First-principles data

In₃AlAs₄ (space group P4̄3m, No. 215), Ti_Al, chemically ordered alloy, elemental reservoirs (Δμi = 0 for all species) by HSE06 (remark: a hybrid suits this metal reservoir poorly; not checked against measurements) => formation energy with Fermi level in mid gap 0.37 eV, most stable charge with Fermi level in mid gap 0.00 e, formation energy with Fermi level at valence band top (charge +1) -0.10 eV, formation energy with Fermi level at valence band top (charge 0) 0.37 eV
zinc-blende BP (space group F-43m), Ti on B's site, with the pure elements as reservoirs by HSE06 (remark: a hybrid suits this metal reservoir poorly; not checked against measurements) => formation energy with Fermi level in mid gap 3.76 eV, most stable charge with Fermi level in mid gap 1 e, formation energy with Fermi level at valence band top (charge +1) 2.78 eV, formation energy with Fermi level at valence band top (charge 0) 3.96 eV
wurtzite CdSe (space group P63mc), Sn on Cd's site, with the pure elements as reservoirs by HSE06 (remark: not checked against measurements) => formation energy with Fermi level in mid gap 0.97 eV, most stable charge with Fermi level in mid gap 2 e, formation energy with Fermi level at valence band top (charge +2) -0.61 eV, formation energy with Fermi level at valence band top (charge +1) 0.41 eV, formation energy with Fermi level at valence band top (charge 0) 1.66 eV
ZnInGaO₄ (space group R3m, No. 160), Rh_Zn, Δμi = 0 for all elements, relative to the elemental phases by r2SCAN with HSE06 band edges (remark: not checked against measurements) => formation energy with Fermi level in mid gap 2.55 eV, most stable charge with Fermi level in mid gap 1 e
gamma-InSe, Mgᵢ, Δμi = 0 for all elements, relative to the elemental phases by HSE06 (remark: a lower state may be missing; not checked against measurements) => formation energy with Fermi level in mid gap -0.52 eV, most stable charge with Fermi level in mid gap 2 e, formation energy with Fermi level at valence band top (charge +2) -1.68 eV
3C-SiC, Sb_C, Δμi = 0 for all elements, relative to the elemental phases by rev-vdW-DF2 with HSE06 band edges (remark: not converged with the cell's size; not checked against measurements) => formation energy with Fermi level in mid gap 6.45 eV, most stable charge with Fermi level in mid gap 1 e
monoclinic As₂Se₃, Znᵢ, Δμi = 0 for all elements, relative to the elemental phases by r2SCAN+rVV10 with HSE06 band edges (remark: a lower state may be missing; not checked against measurements) => formation energy with Fermi level in mid gap 0.34 eV, most stable charge with Fermi level in mid gap 2 e
wurtzite GaN (space group P63mc), Sc on Ga's site, with the pure elements as reservoirs by rev-vdW-DF2 with HSE06 band edges (remark: not checked against measurements) => formation energy with Fermi level in mid gap -1.89 eV, most stable charge with Fermi level in mid gap 0.00 e
diamond-cubic Ge (space group Fd3̄m, No. 227), Pdᵢ, Δμi = 0 for all elements, relative to the elemental phases by rev-vdW-DF2 with HSE06 band edges (remark: an unsure finite-size correction; a lower state may be missing; not checked against measurements) => formation energy with Fermi level in mid gap 1.21 eV, most stable charge with Fermi level in mid gap 0.00 e
GaAl7N8 (space group Cm), Sn on Al's site, an ordered alloy, on the 4b site with 4 N neighbours at a mean 1.89 Å, with the pure elements as reservoirs by HSE06 (remark: not checked against measurements) => formation energy with Fermi level in mid gap 4.14 eV, most stable charge with Fermi level in mid gap 1 e, formation energy with Fermi level at valence band top (charge +1) 1.52 eV, formation energy with Fermi level at valence band top (charge -1) 10.37 eV
quartz (SiO₂) (space group P3₂21, No. 154), Cuᵢ, Δμi = 0 for all elements, relative to the elemental phases by r2SCAN with HSE06 band edges (remark: a lower state may be missing; not checked against measurements) => formation energy with Fermi level in mid gap 2.22 eV, most stable charge with Fermi level in mid gap 1 e
HfZrO₄ (space group Cmmm, No. 65), Ti_Hf, Δμi = 0 for all elements, relative to the elemental phases by rev-vdW-DF2 with HSE06 band edges (remark: not checked against measurements) => formation energy with Fermi level in mid gap 1.47 eV, most stable charge with Fermi level in mid gap 0.00 e
B-Ta₂O₅, Rh_Ta, Δμi = 0 for all elements, relative to the elemental phases by rev-vdW-DF2 with HSE06 band edges (remark: not checked against measurements) => formation energy with Fermi level in mid gap 8.51 eV, most stable charge with Fermi level in mid gap -2 e
zinc-blende GeSi (space group F4̄3m, No. 216), Kᵢ, Δμi = 0 for all elements, relative to the elemental phases by r2SCAN with HSE06 band edges (remark: a lower state may be missing; not checked against measurements) => formation energy with Fermi level in mid gap 3.84 eV, most stable charge with Fermi level in mid gap 1 e
tausonite (SrTiO₃), Ni_Sr, Δμi = 0 for all elements, relative to the elemental phases by r2SCAN with HSE06 band edges (remark: not checked against measurements) => formation energy with Fermi level in mid gap 6.38 eV, most stable charge with Fermi level in mid gap 0.00 e
h-BN (space group P63/mmc), C on N's site, with the pure elements as reservoirs by rev-vdW-DF2 with HSE06 band edges (remark: not checked against measurements) => formation energy with Fermi level in mid gap 4.00 eV, most stable charge with Fermi level in mid gap -1 e
w-AlN, Ba_Al, Δμi = 0 for all elements, relative to the elemental phases by rev-vdW-DF2 with HSE06 band edges (remark: not converged with the cell's size; not checked against measurements) => formation energy with Fermi level in mid gap 6.30 eV, most stable charge with Fermi level in mid gap -1 e
Si₂CN₄ (space group Aea2, No. 41), B_Si, Δμi = 0 for all elements, relative to the elemental phases by r2SCAN with HSE06 band edges (remark: not checked against measurements) => formation energy with Fermi level in mid gap 1.46 eV, most stable charge with Fermi level in mid gap -1 e
beta-Ga2O3 (space group C2/m), Au on Ga's site, on the 4i site with 6 O neighbours at a mean 2.00 Å, with the pure elements as reservoirs by HSE06 (remark: not checked against measurements) => formation energy with Fermi level in mid gap 6.86 eV, most stable charge with Fermi level in mid gap 0.00 e, formation energy with Fermi level at valence band top (charge +2) 3.46 eV, formation energy with Fermi level at valence band top (charge +1) 4.84 eV, formation energy with Fermi level at valence band top (charge 0) 6.86 eV, formation energy with Fermi level at valence band top (charge -1) 10.11 eV
α-Al2O3 (space group R-3c), Zr on Al's site, with the pure elements as reservoirs by HSE06 (remark: a hybrid suits this metal reservoir poorly; not checked against measurements) => formation energy with Fermi level in mid gap 0.99 eV, most stable charge with Fermi level in mid gap 1 e, formation energy with Fermi level at valence band top (charge +1) -3.07 eV, formation energy with Fermi level at valence band top (charge 0) 3.05 eV, formation energy with Fermi level at valence band top (charge -1) 10.38 eV, formation energy with Fermi level at valence band top (charge -2) 18.39 eV
zinc-blende InSb, F_Sb, Δμi = 0 for all elements, relative to the elemental phases by HSE06 (remark: an unsure finite-size correction; not checked against measurements) => formation energy with Fermi level in mid gap -1.36 eV, most stable charge with Fermi level in mid gap 2 e, formation energy with Fermi level at valence band top (charge +2) -1.72 eV, formation energy with Fermi level at valence band top (charge 0) -1.28 eV
zinc-blende GaAs, Cd_Ga, Δμi = 0 for all elements, relative to the elemental phases by r2SCAN with HSE06 band edges (remark: not checked against measurements) => formation energy with Fermi level in mid gap 0.90 eV, most stable charge with Fermi level in mid gap -1 e
zinc-blende InP (space group F4̄3m, No. 216), N_P, Δμi = 0 for all elements, relative to the elemental phases by rev-vdW-DF2 with HSE06 band edges (remark: not checked against measurements) => formation energy with Fermi level in mid gap 1.04 eV, most stable charge with Fermi level in mid gap 0.00 e
InAl₇N₈ (space group Cm, No. 8), Ca_Al, ordered alloy, Wyckoff position 2a, coordinated by 4 N at an average distance of 1.91 Å, chemical potentials referenced to the elemental phases by HSE06 (remark: not checked against measurements) => formation energy with Fermi level in mid gap 2.84 eV, most stable charge with Fermi level in mid gap -1 e, formation energy with Fermi level at valence band top (charge 0) 4.26 eV, formation energy with Fermi level at valence band top (charge -1) 5.11 eV